Formula	Symmetry	System	Functional	Remark	Result
LaIrSi	P2_13	r2SCAN-relaxed structure	r2SCAN meta-GGA	-	areal ballistic conductance for transport normal to the (001) plane 0.212 ×10¹⁵ S/m²; areal ballistic conductance for transport normal to the (110) plane 0.224 ×10¹⁵ S/m²; areal ballistic conductance for transport normal to the (111) plane 0.233 ×10¹⁵ S/m²
gaseous Al(N(CH3)2)2I	-	10 Pa diluted in 100 Pa N2	unimolecular rate theory on ωB97M(2)//PBE0-D3(BJ)	the same calculation in ωB97M-V missed its lab check on main-group rates	lg(k/s⁻¹) at 100 °C, total for one-step unimolecular decomposition -11.7; lg(k/s⁻¹) at 200 °C, total for one-step unimolecular decomposition -6.4; lg(k/s⁻¹) at 300 °C, total for one-step unimolecular decomposition -2.9; lg(k/s⁻¹) at 400 °C, total for one-step unimolecular decomposition -0.4; temperature where the summed rate of all one-step unimolecular decomposition channels equals 0.01 s⁻¹ 330 °C
first intermediate in the NH3-assisted hydrolysis of the Si-N bond of the silicon nitride cluster model Si(NH2)2(OH)-NHSiH3 in aqueous solution	-	3 further explicit waters, etchant at 1 mol/L, associative path; at this point: adduct	B3LYP-D4/C-PCM	-	distance between the central Si and the leaving N 1.761 angstrom
second transition state in the aqueous cleavage of the Si-O bond of Si(OH)3-OAs(OH)2 (a cluster model of arsenic-doped oxide) by OH⁻	-	3 further explicit waters, etchant at 1 mol/L, associative path; at this point: Si-O breaks	ωB97M-V/SMD//B3LYP-D4	-	Si-O WBO (bond to leaving group) 0.28; IAO partial charge of the central Si 1.86 e; IAO atomic charge on the departing O atom -0.97 e